DFT results

formula & case & functional & remark & spin-up minus spin-down s-electron count in the atomic PAW sphere [electrons] & atomic p spin population (PAW sphere) [electrons] & net spin of d character in the atom's projector augmented-wave sphere [electrons] \\
\hline
amorphous InGaZnO4 & In atom (neighbours O at 2.06, 2.07, 2.16, 2.22 and 2.25 Å; nearest metal In at 3.15 Å; 4.41 Å from the defect) at an O vacancy (charge +1; the missing O was bonded to 1 In, 1 Ga and 1 Zn; nearest metals Ga at 1.7 Å, Zn at 2.1 Å, In at 2.2 Å, Zn at 2.8 Å and Zn at 3.0 Å) & LAK on r²SCAN geometries & a learned potential made the glass; this form is never the stable one in HSE06 & 0.002 & 0.002 & 0.001 \\